[PBEsol] Y2CrCo3 in #166: shear modulus = 52 GPa, Young's modulus = 138 GPa
[r2SCAN] Rh4SbTe3 in #63: shear modulus = 45 GPa, Young's modulus = 122 GPa
[r²SCAN+rVV10] Sc3Zr4S7 in P-6: shear modulus = 89 GPa, Young's modulus = 217 GPa
[r²SCAN+rVV10] Ag2BeSnSe4 in #82: shear modulus = 16 GPa, Young's modulus = 43 GPa
[r2SCAN] Ni2TaGa in Fm-3m: shear modulus = 51 GPa, Young's modulus = 142 GPa
[r2SCAN] CuZrS2 in P3m1: shear modulus = 35 GPa, Young's modulus = 94 GPa
[r²SCAN+rVV10] SrB2O3(OH)2 in #8: shear modulus = 52 GPa, Young's modulus = 133 GPa
[r2SCAN] VRu3Rh2Ir2 in #69: shear modulus = 204 GPa, Young's modulus = 505 GPa
[r2SCAN] K2InGaO4 in #82: shear modulus = 20.8 GPa, Young's modulus = 55.5 GPa
[r²SCAN+U] Al2MoBO6 in Pnma: shear modulus = 127 GPa, Young's modulus = 318 GPa
[r²SCAN+rVV10] P3O6F3 in R3m: shear modulus = 7 GPa, Young's modulus = 18 GPa
[r2SCAN] wurtzite beryllium selenide in #186: shear modulus = 56 GPa, Young's modulus = 136 GPa
[r2SCAN] KCoO2 in I-42d: shear modulus = 30 GPa, Young's modulus = 79 GPa
[r2SCAN] CoRu3 in #164: shear modulus = 159 GPa, Young's modulus = 404 GPa
[r2SCAN] TaOsSi in Pnma: shear modulus = 125 GPa, Young's modulus = 327 GPa
[r2SCAN] Co4(CN2)N3 in #115: shear modulus = 31 GPa, Young's modulus = 87 GPa
[r2SCAN] iridium trioxide (IrO3) in #227: shear modulus = 87 GPa, Young's modulus = 213 GPa
[r²SCAN+U+rVV10] Mn3Fe4F18 in #217: shear modulus = 38 GPa, Young's modulus = 102 GPa
[r2SCAN] silver gallium sulfide (AgGaS2) in #166: shear modulus = 25 GPa, Young's modulus = 68 GPa [experiment: AgGaS2 (I-42d): shear modulus 19 GPa, Young's modulus 52 GPa]
[r2SCAN] Cr4CoAl2B4 in #71: shear modulus = 192 GPa, Young's modulus = 455 GPa
[r2SCAN] Nb2Fe in Pmmm: shear modulus = 52 GPa, Young's modulus = 142 GPa
[r2SCAN] VCo3Be2 in #164: shear modulus = 123 GPa, Young's modulus = 305 GPa
[r2SCAN] AuIn2AsTe2 in #121: shear modulus = 11 GPa, Young's modulus = 29 GPa
[r²SCAN+rVV10] ZnInSbTe in #160: shear modulus = 22 GPa, Young's modulus = 58 GPa